| formula | space group | case | method | remark | result |
|---|---|---|---|---|---|
| diamond cubic Si | Fd-3m | Ga on Si's site next to interstitial Fe, charge +1, spin 2, about Cs symmetry, nucleus: Ga with 4 Si at 2.34 to 2.49 Å and 1 Fe at 2.43 Å, part of the defect, 2.43 Å from the atom with the most spin | r²SCAN on HSE06 geometries | - | local spin population from Voronoi analysis 0.091 electrons |
| 4H-SiC | P63mc | interstitial Ti, 4H polytype, charge +1, spin 3/2, about C3v symmetry, nucleus: Ti with 6 C at 2.12 to 2.34 Å and 6 Si at 2.22 to 2.47 Å, part of the defect and with the most spin | PBEsol on HSE06 geometries | - | local spin population from Voronoi analysis 1.311 electrons |
| monoclinic HfO2 | P21/c | Y substitutional on Hf, charge 0, spin 1/2, about C1 symmetry, nucleus: Hf with 7 O at 2.05 to 2.25 Å, 3.52 Å from the atom with the most spin | DFT-HSE06 | a lower, rearranged state exists | local spin population from Voronoi analysis -0.002 electrons; d-projected spin magnetization within the atom's PAW sphere -0.002 electrons |
| alpha-quartz SiO2 | P3221 | interstitial N atom, charge -2, spin 1/2, about C1 symmetry, nucleus: Si with 4 O at 1.68 to 1.74 Å and 1 N at 1.76 Å, 1.76 Å from the atom with the most spin | DFT-HSE06 | this charge is never the stable one | local spin population from Voronoi analysis -0.003 electrons; net s-electron spin within the atom's projector augmented-wave sphere -0.004 electrons; N_p↑ − N_p↓ in the atom's PAW sphere -0.001 electrons; d-projected spin magnetization within the atom's PAW sphere 0.004 electrons |